α-cristobalite SiO2(101) with 4.9 single silanols per nm², band of the Si-O stretch of OH bonded to Si (mixed with the bend of OH bonded to Si; motion of the slab's own bonds; 6 modes per cell) at the reacting site before the step O-H* + Mo(NtBu)2(NMe2)2 → O-Mo(NtBu)2(NMe2)* + HNMe2, 1.6 nm² cell by r²SCAN+rVV10 (remark: such values missed their lab check in r2SCAN+rVV10) => harmonic wavenumber of the band's lowest mode 890 cm-1, harmonic wavenumber of the band's highest mode 957 cm-1, harmonic wavenumber (as seen by a field normal to the surface) 921 cm-1, harmonic wavenumber (as seen by a field parallel to the surface) 913 cm-1
Ir(111)-(2×2)-O (fcc hollow, 1/4 ML), band of the Pt-C stretch of CH3 bonded to Pt (2 modes per cell) at the reacting site after the step Pt(MeCp)Me3 → C9H15Pt* + H* (Pt(MeCp)Me3 dissociates at a C-H bond of the ring's methyl), 1.0 nm² cell by r²SCAN+rVV10 (remark: such values missed their lab check in r2SCAN+rVV10; the product may have lower forms) => harmonic wavenumber of the band's lowest mode 565 cm-1, harmonic wavenumber of the band's highest mode 581 cm-1
otherwise H-covered Si(110), band of the antisymmetric C-H stretch of CH3 bonded to Si (2 modes per cell) at the reacting site after the step Ga(CH3)3(g) → Ga(CH3)2* + CH3* (at two bonded surface atoms (bare Si and bare Si)), 1.3 nm² cell by r²SCAN+rVV10 (remark: the product may have lower forms) => harmonic wavenumber of the band's lowest mode 3087 cm-1, harmonic wavenumber of the band's highest mode 3108 cm-1